## sapphire (Al2O3), La–vacancy defect pair (La_Al–Vac_O), charge +1, spin 1/2, about C1 symmetry, nucleus: O with 4 Al at 1.87 to 1.98 Å, 3.3 Å from the atom with the most spin
PBEsol on HSE06 geometries results
isotropic ¹⁷O hyperfine constant A_iso: -38.8 MHz
A_dip(¹⁷O) (A∥ = A_iso + 2A_dip): -6.22 MHz
¹⁷O quadrupole coupling constant: 1.99 MHz
atomic spin population (Voronoi partitioning): 0.058 electrons

## baddeleyite-type HfO2, Os-on-Hf substitution (Os_Hf), charge +2, spin 1, about C1 symmetry, nucleus: O with 1 Os at 1.97 Å and 2 Hf at 2.12 Å, 1.97 Å from the atom with the most spin
DD-PBE0 on HSE06 geometries results
isotropic ¹⁷O hyperfine constant A_iso: -4.37 MHz
A_dip(¹⁷O) (A∥ = A_iso + 2A_dip): -4.10 MHz
¹⁷O quadrupole coupling constant: -5.75 MHz
atomic spin population (Voronoi partitioning): 0.055 electrons